Task: estimate the PET-OMat-S (machine-learned potential) result for Ta4CrC5 (R-3m).
Answer: E_form -0.46 eV/atom

Task: estimate the DFT-LDA result for InAl4GaN6 (P3m1).
Answer: volume per atom 11.1 A^3/atom